rev-vdW-DF2 predicts that CH3CH(OH)CH2NCH2 adsorbed on Ni-terminated δ-Ni2Si(100) (axes b < a < c) has a shortest adsorbate-to-substrate N–Ni bond distance of 1.93 angstrom, a shortest adsorbate-to-substrate O–Ni bond distance of 2.10 angstrom, a longest carbon-nitrogen bond length in the adsorbate of 1.48 angstrom, a longest intra-adsorbate C-C bond length of 1.53 angstrom and a d_C–O of the adsorbed species of 1.45 angstrom.
r2SCAN+rVV10 predicts that an isolated slab with 8 metal-atom layers built from bulk P42/nmc ZrO2 in the (112) orientation (orientation referred to a 3.6 Å × 3.6 Å × 5.2 Å cell, in-plane strain εxx = εyy = +3%, uncovered faces) (remark: not checked against measurements; it may have no barrier to the lower form; only metastable) has a surface stress f along the 5.24 Å cell axis (f > 0 for tension) of -5.47 N/m, a surface stress perpendicular to the 5.24 Å cell edge (tensile positive) of 1.94 N/m and a magnitude of the surface stress fxy (x along the 5.24 Å cell edge) of 0.03 N/m.